DFT-r2SCAN run on Rh6BSb2 (C2/m) finished: hyperbolic bandwidth = 0.00 eV, mean imaginary part of the interband dielectric function from 800 to 2500 nm = 34